First-principles data

PET-MAD-S 1.6 (machine-learned potential) run on HfPdGe in P6₃mc, no. 186 finished: frequency of the lowest Γ-point optical mode (negative values denote imaginary frequencies) = 97.18 cm⁻¹